Simulation summary

an O vacancy with added N near the interface of amorphous SiO2 on amorphous InGaZnO4 (model 2), 1.2 Å into the amorphous InGaZnO4 from interface 1 by HSE (remark: one site in one model; the defect moves or rebonds away from this site; a nearby site is lower; a lower state of another sort isn't counted; a lower structure may be missing; includes a wider rearrangement of the stack; an unsure charge correction; not checked against measurements) → E_reaction (passivation, N2 reservoir) at EF = E_midgap of amorphous InGaZnO4, negative for exothermic 1.10 eV, reaction energy for passivating the defect with NH3 and liberating 3/2 H2, Fermi level at the middle of the amorphous InGaZnO4 band gap (exothermic negative) 2.22 eV